Calculated properties

compound & case & method & remark & result \\
\hline
the aqueous oxidation of the Si-H bond of Si(GeH3)(SiH3)(OH)-H (a cluster model of SiGe) by peracetic acid & 3 further explicit waters, etchant at 1 mol/L, an alternative to the lowest path found, multistep oxidation & ωB97M-V/SMD//B3LYP-D4 & this method missed its lab check & largest free energy barrier at 25 °C measured from the reactants or any preceding minimum 104.2 kJ/mol \\
reaction of the HF₂⁻ ion with Si(GeH₃)(SiH₃)₂-H (a cluster model of SiGe) in water that breaks the Si-H bond & 3 further explicit waters, etchant at 1 mol/L, direct path with no adduct & ωB97M-V/SMD//B3LYP-D4 & this method missed its lab check & largest free energy barrier at 25 °C measured from the reactants or any preceding minimum 77.0 kJ/mol; decadic logarithm of the Eyring–Polanyi rate per bond in s⁻¹ at 25 °C with etchant at 1 mol dm⁻³ -0.7; log k_2 (Eyring, per bond, k_2 in M⁻¹ s⁻¹, 25 °C, infinite dilution) -0.7 \\
aqueous-phase Si–C bond cleavage by H2O in a SiF₃-CH₃ cluster model of low-k organosilicate glass & no further explicit waters, etchant at 1 mol/L, direct path with no adduct & PBE0-D3(BJ)/SMD//B3LYP-D4 & this method missed its lab check & largest free energy barrier at 25 °C measured from the reactants or any preceding minimum 187.2 kJ/mol; log₁₀(k_TST/s⁻¹) per bond (pure H₂O, 25 °C) -20.0 \\
oxidation of the Ge–Ge bond in the Ge model cluster GeH₂(GeH₃)-GeH₃ by aqueous Cl₂ & 3 further explicit waters, etchant at 1 mol/L, one-step oxidation & PBE0-D3(BJ)/SMD//B3LYP-D4 & this method missed its lab check; ωB97M-V's barriers for Ge and SiGe are far above those from measured etch rates & largest free energy barrier at 25 °C measured from the reactants or any preceding minimum 72.9 kJ/mol; decadic logarithm of the Eyring–Polanyi rate per bond in s⁻¹ at 25 °C with etchant at 1 mol dm⁻³ 0.0 \\
oxidation of the Si–H bond in the silicon cluster model Si(SiH₃)₂F–H by HO₂⁻ in aqueous solution & 3 further explicit waters, etchant at 1 mol/L, multistep oxidation & ωB97M-V/SMD//B3LYP-D4 & this method missed its lab check; probably too high, as this functional overestimates saddles with a long O-O bond & largest free energy barrier at 25 °C measured from the reactants or any preceding minimum 68.7 kJ/mol; decadic logarithm of the Eyring–Polanyi rate per bond in s⁻¹ at 25 °C with etchant at 1 mol dm⁻³ 0.8; log k_2 (Eyring, per bond, k_2 in M⁻¹ s⁻¹, 25 °C, infinite dilution) 5.9 \\
aqueous Ge–H oxidation reaction between CH3C(O)OOH and the GeH(GeH₃)₂-H cluster model of Ge & 3 further explicit waters, etchant at 1 mol/L, one-step oxidation & ωB97M-V/C-PCM//B3LYP-D4 & this method missed its lab check; B3LYP-D4 and ωB97M-V disagree, so the saddle may be misplaced; probably too high, as this functional overestimates saddles with a long O-O bond; ωB97M-V's barriers for Ge and SiGe are far above those from measured etch rates & largest free energy barrier at 25 °C measured from the reactants or any preceding minimum 142.8 kJ/mol; decadic logarithm of the Eyring–Polanyi rate per bond in s⁻¹ at 25 °C with etchant at 1 mol dm⁻³ -12.2 \\
aqueous cleavage of the Si-O bond of Si(C3H7)(OH)2-OSiH3 (a cluster model of a low-k film or a silane's monolayer) by water & 3 further explicit waters, in pure water, an alternative to the lowest path found, associative path & ωB97M-V/C-PCM//B3LYP-D4 & this method missed its lab check & largest free energy barrier at 25 °C measured from the reactants or any preceding minimum 124.2 kJ/mol \\
Si-N bond breaking in silicon nitride (modeled by the cluster Si(NHSiH₃)₂(OH)-NHSiH₃) by an aqueous HF/HOAc etchant & 3 further explicit waters, etchant at 1 mol/L, its parts already together, an alternative to the lowest path found, associative path & ωB97M-V/C-PCM//B3LYP-D4 & this method missed its lab check; ωB97M-V's Si-N barriers are far below those from measured etch rates & largest free energy barrier at 25 °C measured from the reactants or any preceding minimum 44.8 kJ/mol \\
the aqueous cleavage of the Si-N bond of Si(NH2)2(OH)-NHSiH3 (a cluster model of silicon nitride) by H3PO4 with H3O⁺ & 3 further explicit waters, etchant at 1 mol/L, its parts already together, associative path & ωB97M-V/SMD//B3LYP-D4 & this method missed its lab check; probably overstates the barrier, as another protonated group would leave first; ωB97M-V's Si-N barriers are far below those from measured etch rates & largest free energy barrier at 25 °C measured from the reactants or any preceding minimum 51.5 kJ/mol; log10 of the pseudo-first-order Eyring rate constant per bond in s⁻¹ at 25 °C and 1 mol/L preassociated etchant 3.8 \\
Si-O bond breaking by H₃PO₄ in the water-solvated Si(CH₃)(OH)₂-OSiH₃ cluster model of a low-permittivity organosilicate & 3 further explicit waters, etchant at 1 mol/L, an alternative to the lowest path found, associative path & PBE0-D3(BJ)/SMD//B3LYP-D4 & this method missed its lab check; a structure keeps a stray imaginary mode & largest free energy barrier at 25 °C measured from the reactants or any preceding minimum 86.3 kJ/mol \\
the aqueous cleavage of the Si-O bond of SiF3-OB(OH)2 (a cluster model of borosilicate glass) by H3PO4 & 3 further explicit waters, etchant at 1 mol/L, associative path & ωB97M-V/C-PCM//B3LYP-D4 & this method missed its lab check; rough, as its top isn't a saddle & largest free energy barrier at 25 °C measured from the reactants or any preceding minimum 32.0 kJ/mol; decadic logarithm of the Eyring–Polanyi rate per bond in s⁻¹ at 25 °C with etchant at 1 mol dm⁻³ 7.2 \\
the aqueous cleavage of the Si-Si bond of SiH(GeH3)(SiH3)-SiH3 (a cluster model of SiGe) by water & 3 further explicit waters, in pure water, direct path with no adduct & ωB97M-V/SMD//B3LYP-D4 & this method missed its lab check & largest free energy barrier at 25 °C measured from the reactants or any preceding minimum 143.0 kJ/mol; log₁₀(k_TST/s⁻¹) per bond (pure H₂O, 25 °C) -12.3 \\